Calculated properties

When tin niobate (No. 15) is calculated with mBEEF, the median optical transition energy is 6.029 eV. When Ag3Na3As2 (No. 166) (constrained to the Na3Ag3Sb2 lattice) is calculated with GGA-PBEsol, the median optical transition energy is 2.177 eV. We ran r²SCAN-L on perovskite BiSrO3 and found that its median optical transition energy is 3.265 eV. When perovskite cadmium titanium oxide (No. 62) is calculated with HSE, the median optical transition energy is 6.944 eV. We ran GGA-PBEsol on ordered Ba0.5Sr0.5AsO3 (No. 8) and found that its median optical transition energy is 6.577 eV. When carbon dioxide (No. 166) (under 1.5 GPa pressure) is calculated with LDA, the median optical transition energy is 9.289 eV. We ran MS0 on 2H-silver aluminum oxide ((11-20) biaxial strain, ε = -1.2%) and found that its median optical transition energy is 5.134 eV, its strain energy is 4.799 meV per atom and its average of the two in-plane principal stresses (tension taken as positive) is -5.484 GPa. When Mg2K3F7 (No. 139) is calculated with GGA-PBEsol, the median optical transition energy is 16.98 eV and the orientationally averaged effective hole mass (harmonic average) is 3.384 m_e. We ran optB86b-vdW on ZrCdSi2O7 (No. 5) and found that its median optical transition energy is 9.737 eV. We ran r²SCAN+rVV10 on Sb2STe2 (No. 10) and found that its median optical transition energy is 1.837 eV. We ran GGA-PBEsol on GeZrO3 (No. 221) and found that its median optical transition energy is 4.402 eV. We ran mTASK on rocksaline MoMgN2 (+3% [11-20]/[0001] shear strain) and found that its median optical transition energy is 5.416 eV. When K5H4Br (R-3m) is calculated with r²SCAN, the median optical transition energy is 7.772 eV. We ran HSE06+BSE on Pb2H3Cl (No. 164) and found that its median optical transition energy is 3.876 eV. When AlSCl (R3m) (+0.8% uniaxial strain along [11-20]) is calculated with r²SCAN+D3(BJ), the median optical transition energy is 8.523 eV, the strain energy is 0.336 meV per atom and the uniaxial tensile stress (negative in compression) is 0.675 GPa. We ran MVS on krypton (No. 166) and found that its median optical transition energy is 14.64 eV.